We ran PBEsol on the band of the bend of OH bonded to Si (mixed with the Si-O stretch of OH bonded to Si; the 3rd highest in wavenumber of 3 such; one mode per cell) at the reacting site after the step O-H* + SiMe2(NMe2)2 → O-SiMe(NMe2)2* + CH4 on hydroxylated α-cristobalite SiO₂(101) (single silanols, 4.9 OH/nm²) (computational cell 1.6 nm² in area) (remark: such values missed their lab check in r2SCAN+rVV10; the product may have lower forms) and found that its ω_harm is 887 cm⁻¹.